First-principles data

With embedded-cluster CASCI(3,5) on r²SCAN orbitals, we obtain for Cr3+-doped K<sub>2</sub>LiAlF<sub>6</sub> compressed to 8 GPa a ²E doublet excited-state energy of 1.947 eV, a Stokes shift of the ⁴T_2 emission of 0.325 eV and a photon energy of the emitted light of 1.669 eV.
With embedded-cluster CASCI(3,5) on r²SCAN orbitals, we obtain for Rb2NaAlF6:Cr³⁺ at 2 GPa a ²E doublet excited-state energy of 1.967 eV, a ⁴T_2 absorption of 1.805 eV and a photon energy of the emitted light of 1.484 eV.
Calculations on Rb2LiGaF6:Cr³⁺ at 1 GPa with embedded-cluster CASCI(3,5) on r²SCAN orbitals yield a ²E doublet excited-state energy of 1.959 eV, a ⁴T_2 absorption of 1.722 eV and a photon energy of the emitted light of 1.366 eV.
With embedded-cluster CASCI(3,5) on r²SCAN orbitals, we obtain for Cs2KInF6:Cr³⁺ at 4.5 GPa a ²E doublet excited-state energy of 1.970 eV, a Stokes shift of the ⁴T_2 emission of 0.346 eV and a photon energy of the emitted light of 1.406 eV.
With our DFT code and PySCF (cRPA), we obtain for a Cs2KAlCl6 host containing Cr³⁺ dopant ions and held at 8 GPa a ²E doublet excited-state energy of 1.179 eV, a Stokes shift of the ⁴T_2 emission of 0.164 eV and a photon energy of the emitted light of 1.179 eV.
With VASP and PySCF (embedded CASSCF), we obtain for Cr³⁺ in Cs<sub>2</sub>NaGaF<sub>6</sub> a ²E doublet excited-state energy of 2.443 eV, a Stokes shift of the ⁴T_2 emission of 0.338 eV and a photon energy of the emitted light of 1.392 eV.
With embedded-cluster CASCI(3,5) on r²SCAN orbitals, we obtain for Cr³⁺ in Cs<sub>2</sub>NaInF<sub>6</sub> a ²E doublet excited-state energy of 1.960 eV, a ⁴T_2 absorption of 1.693 eV and a photon energy of the emitted light of 1.319 eV.
Calculations on Cs2LiInF6:Cr³⁺ at 2 GPa with embedded-cluster CASCI(3,5) on r²SCAN orbitals yield a ²E doublet excited-state energy of 1.950 eV, a ⁴T_2 absorption of 1.739 eV and a photon energy of the emitted light of 1.358 eV.